DFT results

With RPBE//rev-vdW-DF2, we obtain for the reaction Ru(CH2CHCH2)2(cod)* → Ru(CH2CHCH2)2* + cod* on Ru(0001) precovered with 7.5 CO per nm² (1.59 nm² cell, cod: 1,5-cyclooctadiene) (remark: only an estimate, as no saddle converged; the reactant is unbound in this method, so this means little) an Ea from the adsorbed reactant of 2.94 eV.
Calculations on the decomposition of (CH3)3CNH2* to CH3C(CH2)(CH3)NH2* + H* on the (110) surface of molybdenum precovered with ethylbenzene at 1.7 molecules per square nanometer (1.75 nm² cell, PhEt: ethylbenzene) with r2SCAN+rVV10//rev-vdW-DF2 (remark: the same calculation in rev-vdW-DF2 missed its lab check on clean surfaces' barriers; the layer rearranges into a higher form than its reference, and a lower one may exist; the search may have missed a lower arrangement of the layer) yield an Ea from the adsorbed reactant of 0.85 eV.
Calculations on *HCN → *CH + *N on the Al/Ru-terminated RuAl(110) facet with RPBE//rev-vdW-DF2 yield an Ea from the adsorbed reactant of 1.46 eV and an ETS − E(gas-phase reactant) of -0.02 eV.
Calculations on the elementary step AlH(CH3)* → Al(CH3)* + H* on the Al/Cu-terminated θ-CuAl2(101) surface with optB88-vdW//rev-vdW-DF2 (remark: the same calculation in rev-vdW-DF2 missed its lab check) yield an Ea from the adsorbed reactant of 0.38 eV.
Calculations on CO2 dissociation to CO + O on Ir(211) with 9.1 preadsorbed CO per nm² (surface cell area 1.09 nm²) with optB88-vdW//rev-vdW-DF2 (remark: the same calculation in rev-vdW-DF2 missed its lab check on clean surfaces' barriers) yield an Ea from the adsorbed reactant of 1.16 eV, a reverse activation energy relative to the separately adsorbed products of 0.74 eV and an ETS − E(gas-phase reactant) of 0.87 eV.
With RPBE//rev-vdW-DF2, we obtain for CCHCHCHCC* → CCCHCHCC* + H* on Rh(100) an Ea from the adsorbed reactant of 0.81 eV.
Calculations on the reaction Zr(cyclo[CCHCHCHCH])* → Zr* + cyclo[CCHCHCHCH]* on Al-terminated D023-ZrAl3(110) with RPBE//rev-vdW-DF2 yield an Ea from the adsorbed reactant of 2.30 eV.
With RPBE//rev-vdW-DF2, we obtain for the reaction Ti(CH3)(Cp)* → Ti(CH3)* + (Cp)* on Si/Ti-terminated C54-TiSi2(131) (axes a < b < c) (remark: the saddle has no imaginary mode on a rigid slab; the surface itself rearranges; the barrier may be too low, as DFT didn't follow the whole path; a much lower path may exist; DFT didn't follow the whole path) an Ea from the adsorbed reactant of 2.01 eV.
Calculations on the reaction Al(acac)Cl2* → Al(acac)Cl* + Cl* on Al/Cu-terminated η2-CuAl(001) (axes b < c < a) (acac: acetylacetonate) with rev-vdW-DF2 (remark: this method missed its lab check; the saddle has no imaginary mode on a rigid slab) yield an Ea from the adsorbed reactant of 0.03 eV and an ETS − E(gas-phase reactant) of -2.35 eV.
Calculations on the AlH dissociation step on Al-terminated NiAl(100) (AlH(a) → Al(a) + H(a)) with r2SCAN+rVV10//rev-vdW-DF2 (remark: the same calculation in rev-vdW-DF2 missed its lab check) yield an Ea from the adsorbed reactant of 0.47 eV.
Calculations on conversion of the ring species cyclo[CH2CH2CH2CHCH]* to cyclo[CH2CH2CHCHCH]* with release of H* onto Hf/N-terminated HfN(100) with r2SCAN+rVV10//rev-vdW-DF2 (remark: the same calculation in rev-vdW-DF2 missed its lab check) yield an Ea from the adsorbed reactant of 0.90 eV and an ETS − E(gas-phase reactant) of -0.71 eV.
With rev-vdW-DF2, we obtain for the reaction C2H2* → 2 CH* on Si-terminated Mo3Si(110) precovered with 11.8 N per nm² (1.35 nm² cell) (remark: this method missed its lab check on clean surfaces' barriers; the surface itself rearranges; the layer rearranges into a higher form than its reference, and a lower one may exist; the layer has a lower arrangement that the search missed; the layer rearranges into a lower form than its reference; may include a further rebuilding of the surface) an Ea from the adsorbed reactant of 1.31 eV and a reverse activation energy relative to the separately adsorbed products of 1.96 eV.
Calculations on the reaction Ni(CO)4* → Ni(CO)3* + CO* on Ni/Si-terminated NiSi(111) precovered with 7.8 Ni per nm² (1.16 nm² cell) with rev-vdW-DF2 (remark: this method missed its lab check on clean surfaces' barriers; an adsorbed state may be short-lived; it may split as it lands; the saddle is mainly another motion than the bond's breaking) yield an Ea from the adsorbed reactant of 0.05 eV.
Calculations on the reaction AlH3(N(CH3)3)* → AlH2(N(CH3)3)* + H* on Al/Rh-terminated RhAl(110) precovered with 11.9 F per nm² (surface cell area 1.01 nm²) with rev-vdW-DF2 (remark: this method missed its lab check on clean surfaces' barriers; the surface itself rearranges; the layer rearranges into a lower form than its reference; an adsorbed state may be short-lived; it may split as it lands; the layer has a lower arrangement that the search missed; the saddle has no imaginary mode on a rigid slab; counts from the reactant's rearranged layer; may include a further rebuilding of the surface; the saddle is mainly another motion than the bond's breaking) yield an Ea from the adsorbed reactant of 0.19 eV.
With rev-vdW-DF2, we obtain for *CHC(C)NH2 → *CHC(C)NH + *H on the Co/Si-terminated CoSi2(110) facet (remark: this method missed its lab check) an Ea from the adsorbed reactant of 0.79 eV.
Calculations on the splitting of surface-bound SiF2CH3 into surface-bound SiFCH3 and one fluorine adatom on the molybdenum/silicon-terminated (110) face of tetragonal MoSi2 with rev-vdW-DF2 (remark: this method missed its lab check) yield an Ea from the adsorbed reactant of 0.62 eV.
Calculations on the elementary step C2H5* + * → C2H4* + H* on Ni2Al3(10-11) with Al termination with optB88-vdW//rev-vdW-DF2 (remark: the same calculation in rev-vdW-DF2 missed its lab check) yield an Ea from the adsorbed reactant of 1.23 eV.
Calculations on the dissociation step *SiH(CH3)2 → *SiHCH3 + *CH3 on the (111) facet of Pt with RPBE//rev-vdW-DF2 (remark: an earlier saddle may be higher; a reactant or product has no intact minimum; further bonds break past the saddle) yield an Ea from the adsorbed reactant of 0.28 eV.